Simulation summary

crystal	theory	remark	migration barrier of the pair of substitutional In and a vacancy on Cu sites [eV]
diffusion of In through the fcc Cu lattice	RPBE	the same calculation in r2SCAN missed its lab check	0.71